First-principles data

Compound  Space group  Case  Theory  Remark  Result
otherwise H-covered 4H-SiC(000-1) with bilayer steps  -  band of the Si-H stretch of SiH3 bonded to Si (the lower in wavenumber of 2 such; one mode per cell) at the reacting site after the step SiH4(g) → SiH3* + H* (at an atom of a step's edge and the lower terrace's nearest (bare Si and bare C); with very narrow terraces), 2.6 nm² cell  r2SCAN+rVV10  the product may have lower forms  harmonic wavenumber 2157 cm-1; anharmonic wavenumber (Morse estimate) 2078 cm-1; harmonic wavenumber with D in place of H 1544 cm-1
gaseous FeF2⁺  -  sextet, cation of: iron difluoride  ωB97X-D3(BJ)  -  harmonic wavenumber (mode 1 of 3 in ascending order) 119 cm-1; harmonic wavenumber (mode 2 of 3 in ascending order) 748 cm-1; harmonic wavenumber (mode 3 of 3 in ascending order) 889 cm-1
a-SiO2 (4.1 OH/nm²)  -  band of the umbrella of SiH3 bonded to O (one mode per cell) at the reacting site before the step O-H* + O-SiH3* → (O)2SiH2* + H2 (earlier: SiH3(NiPr2) binds at O-H and loses NiPr2 as HNiPr2), cell covering 1.5 square nanometres  r2SCAN+rVV10  such values missed their lab check in r2SCAN+rVV10; one small patch, and a learned potential made the glass  harmonic wavenumber 967 cm-1
otherwise H-terminated Si(111)  -  gain peak (mostly the Si-H stretch of SiH bonded to three Si) in the infrared difference spectrum (after less before, reacting groups only, field normal to the surface, 20 cm-1 line width) of the step SiH2Cl2(g) → SiHCl2* + H* (at two neighbouring top atoms (bare Si and bare Si)), cell covering 1.2 square nanometres  r2SCAN+rVV10  the product may have lower forms  harmonic wavenumber 2177 cm-1
otherwise H-terminated Ge(110)  -  band of the wag of SiH2 bonded to Ge and Si (one mode per cell) at the reacting site after the step Si2H6(g) → Si2H5* + H* (at two bonded surface atoms (bare Ge and bare Ge)), cell covering 1.4 square nanometres  rev-vdW-DF2  the product may have lower forms  harmonic wavenumber 689 cm-1
(0001) face of beta-Si3N4 carrying 6.0 NH2 sites and 6.0 NH sites per nm²  -  band of the rock of CH3 bonded to C (mixed with the rock of CH3 bonded to N; C-C stretch of CH3 bonded to C; the highest in wavenumber of 3 such; 2 modes per cell) at the reacting site after the step N-H* + Hf(NEtMe)4 → N-Hf(NEtMe)3* + HNEtMe, cell covering 1.5 square nanometres  rev-vdW-DF2  such values missed their lab check in r2SCAN+rVV10; the product may have lower forms  harmonic wavenumber (intensity-weighted mean) 1041 cm-1
bare (-111) surface of monoclinic HfO2  -  band of the symmetric C-H stretch of CH3 bonded to Si (3 modes per cell) at the reacting site after the step SiMe3(NMe2) → SiMe3* + NMe2*, cell covering 1.3 square nanometres  rev-vdW-DF2  such values missed their lab check in r2SCAN+rVV10; the product may have lower forms  harmonic wavenumber (intensity-weighted mean) 2929 cm-1
zincblende SiGe  -  interstitial Si (Si(i)), an ordered alloy, charge +2, Td symmetry, local vibrational mode: the 2nd highest of 2 found about its light atoms, mostly of atoms other than the defect's Si, 3-fold degenerate, in a phonon gap  RPBE at r2SCAN's lattice  its lab check passed, but had no case like this; further local modes may be missing  harmonic wavenumber (64-site cell, one k-point) 328 cm-1
alpha-aluminum oxide  -  C–Ga defect pair (C(Al)–Ga(Al)), charge +1, C1 symmetry, local vibrational mode: the 2nd highest of 3  HSE06 at r2SCAN's lattice  its lab check passed, but had no case like this  harmonic wavenumber 1438 cm-1
gaseous SiOI  -  name: iodooxosilicon  ωB97X-D3(BJ)  -  harmonic wavenumber (mode 1 of 3 in ascending order) 180 cm-1; harmonic wavenumber (mode 2 of 3 in ascending order) 348 cm-1; harmonic wavenumber (mode 3 of 3 in ascending order) 1224 cm-1
hydroxylated monoclinic ZrO2(-111), with 4.5 bridging OH per nm²  -  band of the antisymmetric deformation of CH3 bonded to Si (6 modes per cell) at the reacting site after the step O-H* + SiMe3(NMe2) → O-SiMe3* + HNMe2, 1.3 nm² cell  r2SCAN+rVV10  such values missed their lab check in r2SCAN+rVV10; the product may have lower forms  harmonic wavenumber (intensity-weighted mean) 1445 cm-1; harmonic wavenumber with D in place of H 1042 cm-1
AlN(10-10) passivated with one NH2 group on every outermost Al and one H atom on every outermost N  -  band of the bend of NH bonded to three Al (the higher in wavenumber of 2 such; 2 modes per cell) at the reacting site before the step N-H* + SiMe3(NMe2) → N-SiMe3* + HNMe2, cell covering 0.9 square nanometres  rev-vdW-DF2  -  harmonic wavenumber (intensity-weighted mean) 977 cm-1
wurtzite GaN  P63mc  Al on Ga's site next to interstitial H, charge -1, Cs symmetry, local vibrational mode: the 3rd highest of 6  r²SCAN  -  harmonic wavenumber 1284 cm-1; harmonic wavenumber (D in place of the defect's H) 940 cm-1